{"formula": "ZnPtAgTa", "sg": "I-4m2, No. 119", "case": "constrained to the TaRhPtZn lattice", "xc": "r2SCAN", "mean distance to the nearest neighbour [Å]": 2.732, "mean distance from the Ag site to its 12 nearest neighbours [Å]": 2.760}
{"formula": "Cd3BeTe4", "sg": "Amm2, No. 38", "xc": "HSE06", "formation energy [eV per atom]": -0.50}
{"formula": "Cu2AgPS4", "sg": "Pmn21, No. 31", "case": "+0.8% equibiaxial strain in (001)", "xc": "PET-OMat-S (machine-learned potential)", "energy relative to the unstrained cell [meV/atom]": 0.931, "mean in-plane stress, positive in tension [GPa]": 0.967}
{"formula": "GaCo2Sc3", "sg": "P4/mmm, No. 123", "case": "-2.4% axial strain in the [001] direction", "xc": "HSE06", "remark": "without LO-TO splitting", "highest zone-center phonon [cm⁻¹]": 277}
{"formula": "Cd4ZnS2Se3", "sg": "R3m, No. 160", "case": "-1% equibiaxial strain in (0001)", "xc": "r2SCAN+rVV10", "energy relative to the unstrained cell [meV/atom]": 1.453, "mean in-plane stress, positive in tension [GPa]": -0.911}
{"formula": "Ga2GeTe", "sg": "I-42d, No. 122", "case": "(001)-plane biaxial strain: +3%, cell clamped out of plane", "xc": "HSE06", "calculated band gap [eV]": 0.53}
{"formula": "AlCrBi2O6", "sg": "R3, No. 146", "case": "constrained to the Bi2CrGaO6 lattice", "xc": "B3PW91", "largest spin moment on one atom [μB]": 2.829}
{"formula": "Al6MoZr", "sg": "P4/mmm, No. 123", "xc": "HISS", "volume [Å³ per atom]": 15.8}